Computed values

Crystal & Space group & Case & Theory & Remark & E$_{vac}$ − E$_{VBM}$ (semilocal DFT) [eV] & CBM depth below vacuum (semi-local functional) [eV] \\
\hline
GeSi2S6 & I-42d & (110) surface & r2SCAN+rVV10 & about 0.7 eV more on a face of like energy & 6.79 & 3.69 \\